With PBEsol, we obtain for CaCdV2O7 in C2 an electron effective mass of 1.94 m0.

With mTASK, we obtain for BePb₃N₂O in P4/mmm a D(E) averaged from about 0.2 eV below to about 0.2 eV above EF of 0.165 states/eV per atom.

Calculations on Mg4IrCu in I422 (at 2.5 GPa) with HSE06 yield a lowest optical phonon frequency at Γ (imaginary shown as negative) of 107.4 cm^-1.

Calculations on the lead tin sulfide Pb₃SnS₄ in P4/mmm with PET-OMat-S (machine-learned potential) yield a cell volume per atom of 26.5 Å3/atom.

Calculations on BiRbFr₂H₅F in I4mm with HSE12 (remark: doubtful: the cell and its end members may not have kept one structure) yield a Fr₂RbBiF₆–Fr₂RbBiH₆ mixing energy (Fm3̄m endmembers as reference) of -16.83 meV per atom.

Calculations on the calcium cobalt silicide CaCo₂Si₂ in I4/mmm with LDA (remark: doubtful: it includes the strain energy of another functional's geometry) yield an E_form of -0.74 eV atom⁻¹.

Calculations on intermetallic FeAgNi in I4mm (in the unit cell of FeRhNi) with PBEsol (remark: without LO-TO splitting) yield a highest-frequency Γ mode without LO–TO splitting of 302 cm^-1.

With r²SCAN+D3(BJ), we obtain for AlGa₇As₇Sb in R3m a calculated E_gap of 0.21 eV.